compound	system	theory	remark	result
the gas-phase abstraction SiF4 + H → SiF3 + HF	-	PW6B95-D3(BJ)//ωB97X-D3(BJ)	-	heat of reaction ΔH at 298 K 113.4 kJ/mol
the gas-phase reaction Hdmap → CH3N(CH2)CH3 + CH3CHOH	Hdmap: 1-dimethylamino-2-propanol	optB88-vdW//PBE0-D3(BJ)	not checked against measurements	ΔH_rxn at 298 K 304.0 kJ/mol
gas-phase ligand exchange Al(CH3CH(CH3)O)(CH3)2 + AlCl3 → Al(CH3)2Cl + Al(CH3CH(CH3)O)Cl2	-	PBE0-D3(BJ)//ωB97X-D3(BJ)	not checked against measurements	heat of reaction ΔH at 298 K -16.4 kJ/mol
gas-phase protolysis Ni(acac)2 + CH3OH → Ni(CH3O)(acac) + Hacac	Hacac: acetylacetone (enol), acac: acetylacetonate	PW6B95-D3(BJ)//ωB97X-D3(BJ)	the same calculation in ωB97M-V missed its lab check on transition metals' reaction enthalpies; a ground state's spin is unsure	heat of reaction ΔH at 298 K 101.6 kJ/mol
the gas-phase ligand exchange Cu(Me-amd) + Si2H6 → CuH + CH3NC(CH3)N(CH3)SiH2SiH3	Me-amd: N,N'-dimethylacetamidinate	r²SCAN-D4//ωB97X-D3(BJ)	not checked against measurements	heat of reaction ΔH at 298 K -8.6 kJ/mol
gas-phase reaction cyclo[CH(CH2CH3)CH2CH2CH2CH2] → cyclo[C(CH2CH3)CH2CH2CH2CH] + H2	-	RPBE//PBE0-D3(BJ)	not checked against measurements	ΔH_rxn at 298 K 79.4 kJ/mol
gas-phase reaction Hf(OtBu)4 + H2O → Hf(OH)(OtBu)3 + tBuOH	-	ωB97M(2)//PBE0-D3(BJ)	not checked against measurements	heat of reaction at 298 K (ΔH, negative if exothermic) 18.3 kJ/mol
the gas-phase reaction CH3N(CH3)CHO → CH3N(CH2)CHO + H	-	RPBE//PBE0-D3(BJ)	not checked against measurements	ΔH_rxn at 298 K 359.2 kJ/mol
the gas-phase reaction SnH3(iPr) → SnH2 + C3H8	-	ωB97M(2)//PBE0-D3(BJ)	not checked against measurements	heat of reaction at 298 K (ΔH, negative if exothermic) 53.1 kJ/mol
the gas-phase protolysis AlH(CH3)2 + HI → Al(CH3)2I + H2	-	r²SCAN-D4//ωB97X-D3(BJ)	-	heat of reaction ΔH at 298 K -153.7 kJ/mol
gas-phase oxidative addition Rh(C2H4)Cp + CH4 → RhH(C2H4)(CH3)Cp	-	PBE0-D3(BJ)//ωB97X-D3(BJ)	the same calculation in ωB97M-V missed its lab check on transition metals' reaction enthalpies	heat of reaction ΔH at 298 K -30.8 kJ/mol
gas-phase ligand exchange Al(CH3CH(CH3)O)(CH3)2 + Zn(C2H5)2 → Al(C2H5)(CH3)2 + Zn(CH3CH(CH3)O)(C2H5)	-	PW6B95-D3(BJ)//ωB97X-D3(BJ)	not checked against measurements	heat of reaction ΔH at 298 K 77.1 kJ/mol